Computed values

With GGA-PBEsol, we obtain for the K-Ba-Bi compound KBaBi (space group F-43m, No. 216) an E_form of -0.7 eV per atom.